At the PBE+U level, Gd5Ga2As (space group Amm2, no. 38) shows a formation energy of -0.7 eV/atom.
According to DFT (PBE), PbLaScO4 (space group I4mm, no. 107) has a hole mass (harmonic mean over directions) of 0.850 m_e.
At the DFT-LDA level, thortveitite-type Cd2As2O7 (-0.75% biaxial strain in the (001) plane) shows an electron effective mass of 0.28 m_e.
According to DFT (PBE), InGaAlN3 (space group P3m1, no. 156) has a hole mass (harmonic mean over directions) of 0.494 m_e.
At the mBJ level, Ca3HfTi2O9 (space group P-3m1) (on the lattice of Sr3HfTi2O9) shows a calculated band gap of 3.3 eV.
At the vdW-DF-C09 level, FeCoF4 (space group Cmmm) shows a volume of 12 Å³/atom.
At the PET-MAD-S 1.6 (machine-learned potential) level, ReO3-type ScF3 shows a lowest optical phonon at the zone centre (negative if imaginary) of 136.6 cm⁻¹.
According to revPBE, SiGe2C (space group P-4m2, no. 115) (+1.5% uniaxial strain along [100]) has a density of states within about 0.2 eV of the Fermi level of 0.066 states/eV per atom.
At the DFT (PBEsol) level, Cs6CuAgO2 (space group P-6m2, no. 187) (-1% biaxial strain in the (0001) plane) shows an energy relative to the unstrained cell of 0.671 meV/atom and a mean in-plane stress, positive in tension of -0.218 GPa.
At the HSE06 hybrid DFT level, YScSi2O7 (space group C2, no. 5) (+2% biaxial strain in the (001) plane) shows a calculated band gap of 6.4 eV.
According to SevenNet-l3i5 (machine-learned potential), YSc2N3 (space group Immm, no. 71) (+0.5% uniaxial strain along [100]) has a lowest optical phonon at the zone centre (negative if imaginary) of 178.9 cm⁻¹.
According to DFT (PBEsol), TiSiO4 (space group F-43m, no. 216) (remark: doubtful) has a hole mass (harmonic mean over directions) of 1.614 m_e.
At the GFN1-xTB (tight binding) level, rutile TiO2 (space group P42/mnm) shows an energy relative to the Pbca structure of 3.97 meV/atom.
According to DFT (PBE), YNi4Ga4Al4 (space group I4/mmm) has a calculated gap between filled and empty bands at the mesh's k-points, which can be wider than the band gap (0 if under 0.1 eV) of 0.00 eV.
At the DFT (PBE) level, Ti2NbAlC2 (space group P3m1, no. 156) shows a formation energy of -0.8 eV/atom.
When LaFeO3 (perovskite, Pnma) is measured, the density is 6.631 g/cm³ (from unit-cell volume). According to DFT (PBEsol), rhombohedral LaFeO3 has a density of 6.833 g/cm³, a mean distance to the nearest neighbour of 2.065 Å, a lattice constant a of 5.551 Å, a lattice constant c of 13.27 Å and a mean distance from the Fe site to its 6 nearest neighbours of 1.987 Å.